First-principles data

r²SCAN molecular dynamics gives the Si primary knock-on atom (PKA) in N₂OSi₂ (sinoite-type lattice with c < b < a, bonded to 3 N, 1 O, 200-atom cell at 0 K, recoil roughly 3° from anti-parallel to one bond, 68° from a bond to a neighbour, 81° from c, its line 1.6 Å off the N atom 0.7 Å ahead) a maximum kinetic energy of any atom other than the PKA at a recoil energy of 11.9 eV of 2.1 eV, a maximum kinetic energy of any atom other than the PKA at a recoil energy of 14.3 eV of 2.4 eV, a maximum kinetic energy of any atom other than the PKA at a recoil energy of 17.2 eV of 2.9 eV, a maximum kinetic energy of any atom other than the PKA at a recoil energy of 18.8 eV of 3.0 eV, a maximum kinetic energy of any atom other than the PKA at a recoil energy of 20.6 eV of 2.8 eV and a maximum kinetic energy of any atom other than the PKA at a recoil energy of 22.6 eV of 2.8 eV.
r²SCAN molecular dynamics predicts that the O primary knock-on atom (PKA) in GaInO₄Zn (layered Ga/Zn-ordered phase, b < a < c, coordinated to 1 Ga + 3 In, 182 atoms, T = 0 K, direction about 3° from [001] at 56° to the closest bond, passing 1.7 Å from the O atom 4.5 Å along the path) (remark: may be off, as a trajectory didn't conserve energy well) has a maximum kinetic energy of any atom other than the PKA at a recoil energy of 15.7 eV of 1.1 eV.
r²SCAN molecular dynamics predicts that a recoiling Al atom in AlN (P63mc) (wurtzite structure, bonded to 4 N, 192-atom cell at 0 K, kicked about 3° off [000-1], 69° from pointing at a bonded neighbour, on a line that passes 0.2 Å from the N atom 3.1 Å ahead) has a maximum kinetic energy of any atom other than the PKA at a recoil energy of 97.2 eV of 49.0 eV and a maximum kinetic energy of any atom other than the PKA at a recoil energy of 106 eV of 54.5 eV.
r²SCAN molecular dynamics predicts that a recoiling Se atom in WSe2 (2H polytype, bonded to 3 W, 150-atom cell at 0 K, at r2SCAN+rVV10's lattice, kicked about 3° off [000-1], 128° from pointing at a bonded neighbour, on a line that passes 0.2 Å from the W atom 4.9 Å ahead) has a maximum kinetic energy of any atom other than the PKA at a recoil energy of 51.4 eV of 22.7 eV.